Calculated properties

(101) surface of α-cristobalite SiO2 with a single-silanol density of 4.9 nm⁻², Cl atom (in CHCl3MoO2; bonded to Mo; Cl-Mo 2.26 Å) of the adsorbed product of the step O-MoCl4* + HCOOH → O-MoCl3(O2CH)* + HCl (earlier: MoCl5 binds at O-H and loses Cl as HCl), adsorbed at an areal density of 0.61/nm² / PBEsol ΔSCF on r2SCAN+rVV10 geometries (remark: its lab check passed, but had no case like this; the product may have lower forms) / Cl 2p3/2 XPS peak position on a binding-energy scale zeroed at the adsorbate-free surface's vacuum level and calibrated with one measured line 205.25 eV
amorphous Al2O3 with 7.2 OH per nm², reaction O-[C3H9Si]* + MoCp2H2 → O-MoH(C5H5)2* + [C3H9Si]H (MoCp2H2 = bis(cyclopentadienyl)dihydridomolybdenum) at a full inhibitor layer of (dimethylamino)trimethylsilane (bound by SiMe3(NMe2) + H* → SiC3H9* + C2H7N; 2.7 per nm²), less one molecule per cell,, 1.11 nm² cell / rev-vdW-DF2//r2SCAN+rVV10 (remark: not checked against measurements; from a constrained structure, not a true saddle; one patch of a glass that a learned potential made; the slab has a lower form) / TS energy relative to separated reactants 2.49 eV / surface reaction barrier starting from the adsorbed state 3.26 eV